Calculated properties

the reaction SiH4* → SiH3* + H* on Si-terminated Mo3Si(110) precovered with 6.7 I per nm², 1.35 nm² cell
functional: rev-vdW-DF2
remark: this method missed its lab check on clean surfaces' barriers; the layer rearranges into a higher form than its reference, and a lower one may exist
reverse activation barrier from the separately adsorbed products: 0.55 eV
energy of the transition state relative to the gas-phase reactant: 0.67 eV

the reaction N2* → 2 N* on Ir(211) precovered with 9.1 NH per nm², 1.09 nm² cell
functional: optB88-vdW//rev-vdW-DF2
remark: the same calculation in rev-vdW-DF2 missed its lab check on clean surfaces' barriers; the barrier may be too high, as the path starts above the reactants' lowest state
reverse activation barrier from the separately adsorbed products: 0.99 eV
energy of the transition state relative to the gas-phase reactant: 2.32 eV
energy of the transition state less that on the clean surface, both relative to the gas: 1.64 eV

the reaction CH3CH2I* → CH2CH2I* + H* on Mo(110) precovered with 2.3 (Cp) per nm², 1.75 nm² cell
functional: rev-vdW-DF2
remark: this method missed its lab check on clean surfaces' barriers; an adsorbed state may be short-lived; the saddle is mainly another motion than the bond's breaking; further bonds break past the saddle
reverse activation barrier from the separately adsorbed products: 0.05 eV

reaction SiH3CH3* → SiH2CH3* + H* on Si-terminated PtSi(011) (axes b < a < c) precovered with 3.8 CH3 per nm², surface cell area 1.58 nm²
functional: RPBE//rev-vdW-DF2
reverse activation barrier from the separately adsorbed products: 1.89 eV
energy of the transition state relative to the gas-phase reactant: 0.99 eV

breakup of surface-bound HCOOH into adsorbed HCO and OH fragments on the (10-15) face of ruthenium already carrying 5.9 C2H5 per square nanometer, surface cell area 1.35 nm²
functional: RPBE//rev-vdW-DF2
remark: the layer rearranges into a higher form than its reference, and a lower one may exist; the layer rearranges into a lower form than its reference; the layer has a lower arrangement that the search missed; the barrier may be too high, as the path starts above the reactants' lowest state; the search may have missed a lower arrangement of the layer
reverse activation barrier from the separately adsorbed products: 1.34 eV

reaction Si2H6* → 2 SiH3* on Co/Si-terminated CoSi(100) precovered with 2.6 acac per nm², 1.56 nm² cell, acac: acetylacetonate
functional: RPBE//rev-vdW-DF2
remark: the barrier may be too high, as the path starts above the reactants' lowest state
reverse activation barrier from the separately adsorbed products: 0.61 eV
energy of the transition state relative to the gas-phase reactant: 0.93 eV

Si3H8(a) → SiH3SiH2(a) + SiH3(a) on Si-terminated NbSi2(10-12) with 3.9 adsorbed N(CH3)2 per nm², surface cell area 1.53 nm²
functional: rev-vdW-DF2
remark: this method missed its lab check on clean surfaces' barriers; the surface itself rearranges; the layer rearranges into a higher form than its reference, and a lower one may exist; an adsorbed state may be short-lived; only an estimate, as no saddle converged
reverse activation barrier from the separately adsorbed products: 1.63 eV

reaction Si2H6* → 2 SiH3* on Ni/Si-terminated NiSi(111) precovered with 0.6 iPr-dad per nm², 1.54 nm² cell, iPr-dad: 1,4-diisopropyl-1,4-diazabutadiene
functional: r²SCAN+rVV10//rev-vdW-DF2
remark: the same calculation in rev-vdW-DF2 missed its lab check on clean surfaces' barriers
reverse activation barrier from the separately adsorbed products: 2.00 eV
energy of the transition state relative to the gas-phase reactant: -0.14 eV